First-principles data

When LiIrSe2 (P-3m1) is calculated with r²SCAN+rVV10, the density is 8.32 g/cm³, the energy above competing phases is 19 meV/atom and the cohesive energy is 4.40 eV/atom. When ErRhGe (Pnma, #62) is calculated with r²SCAN, the density is 10.43 g/cm³, the energy above competing phases is -32 meV/atom and the states at Fermi level is 0.37 per eV per atom. When VMo (P4/nmm, #129) is calculated with GGA-PBE, the density is 8.39 g/cm³, the energy above competing phases is -22 meV/atom, the cohesive energy is 5.95 eV/atom and the states at Fermi level is 0.70 per eV per atom. When CsNaPd4Si4 (Amm2) is calculated with r²SCAN, the density is 5.35 g/cm³, the energy above competing phases is 31 meV/atom, the cohesive energy is 4.17 eV/atom and the states at Fermi level is 0.18 per eV per atom. We ran r²SCAN on InGeBO₅ (C2/c, #15) and found that its density is 6.13 g/cm³, its energy above competing phases is 91 meV/atom and its cohesive energy is 5.35 eV/atom. When LuZr₃ (Pm3̄m, #221) is calculated with GGA-PBE, the density is 7.68 g/cm³, the energy above competing phases is 79 meV/atom, the cohesive energy is 5.61 eV/atom and the states at Fermi level is 1.59 per eV per atom. We ran r²SCAN+U on Sr2CuFeO6 (Fm-3m) and found that its density is 5.75 g/cm³, its energy above competing phases is 75 meV/atom and its states at Fermi level is 0.36 per eV per atom. When PdHg (P4/mmm) is measured, the density is 15.09 g/cm³ (potarite, calculated from cell, X-ray). When potarite (PdHg) (P4/mmm, #123) is calculated with GGA-PBE, the density is 14.16 g/cm³, the energy above competing phases is -19 meV/atom, the cohesive energy is 2.12 eV/atom and the states at Fermi level is 0.26 per eV per atom. We ran r²SCAN+rVV10 on CdBeO₂ (Pna2₁, #33) and found that its density is 6.12 g/cm³, its energy above competing phases is 96 meV/atom and its cohesive energy is 4.80 eV/atom. When EuBe₂As₂ (P3̄m1, #164) is calculated with r²SCAN+rVV10, the density is 5.84 g/cm³, the energy above competing phases is -72 meV/atom, the cohesive energy is 4.02 eV/atom and the states at Fermi level is 0.18 per eV per atom. We ran GGA-PBE on BaAu₂ (P6/mmm, #191) and found that its density is 10.10 g/cm³, its cohesive energy is 3.42 eV/atom and its states at Fermi level is 0.32 per eV per atom. When Ti₃Nb₂Ge₃ (P2₁/m, #11) is calculated with r²SCAN, the density is 7.04 g/cm³, the energy above competing phases is 24 meV/atom, the cohesive energy is 5.47 eV/atom and the states at Fermi level is 0.66 per eV per atom. We ran r²SCAN on CaNi₂Si₂ (I4/mmm, #139) and found that its density is 4.69 g/cm³, its cohesive energy is 4.80 eV/atom and its states at Fermi level is 0.54 per eV per atom. We ran r²SCAN on NaSi₂N₃ (Cmc2₁, #36) and found that its density is 3.18 g/cm³, its energy above competing phases is -132 meV/atom and its cohesive energy is 5.35 eV/atom. Measurements on ThGeS (tetragonal, P4/nmm) find a density of 8.46 g/cm³ (powder, X-ray density). We ran r²SCAN+rVV10 on ThGeS (I4/mmm, #139) and found that its density is 8.37 g/cm³, its energy above competing phases is -103 meV/atom, its cohesive energy is 6.11 eV/atom and its states at Fermi level is 0.22 per eV per atom. When sodium yttrium chloride (R3̄, #148) is calculated with r²SCAN+rVV10, the density is 2.40 g/cm³, the energy above competing phases is 9 meV/atom and the cohesive energy is 3.92 eV/atom. When Pb₄ZnF₁₀ (I4/mmm, #139) is calculated with r²SCAN, the density is 7.94 g/cm³, the energy above competing phases is 21 meV/atom and the cohesive energy is 3.98 eV/atom. Experiment gives K2PdP2 (K2PdAs2 type, Cmcm) a density of 3.142 g/cm³ (X-ray). When K₂PdP₂ (I4₁/amd, #141) is calculated with r²SCAN+rVV10, the density is 3.15 g/cm³, the energy above competing phases is 59 meV/atom and the cohesive energy is 3.24 eV/atom. We ran r²SCAN+rVV10 on TlScTe₂ (P3̄m1, #164) and found that its density is 6.64 g/cm³, its energy above competing phases is 19 meV/atom, its cohesive energy is 3.95 eV/atom and its states at Fermi level is 0.06 per eV per atom. We ran r²SCAN on Pb₈O₅(AsO₄)₂ (C2/m, #12) and found that its density is 8.04 g/cm³, its energy above competing phases is -19 meV/atom and its cohesive energy is 4.22 eV/atom. We ran r²SCAN+rVV10 on Sc2SiI2 (R-3m) and found that its density is 4.39 g/cm³, its energy above competing phases is 15 meV/atom and its cohesive energy is 4.37 eV/atom. When NiPtAs (P4/nmm, #129) is calculated with r²SCAN, the density is 12.79 g/cm³, the cohesive energy is 4.56 eV/atom and the states at Fermi level is 0.791 per eV per atom. We ran r²SCAN+rVV10 on rubidium tin tribromide (P4/mbm, #127) and found that its density is 4.02 g/cm³, its energy above competing phases is 38 meV/atom and its cohesive energy is 3.05 eV/atom. When Li₃LaBi₂ (P3̄m1, #164) is calculated with r²SCAN+rVV10, the density is 6.60 g/cm³, the energy above competing phases is -32 meV/atom and the cohesive energy is 3.25 eV/atom.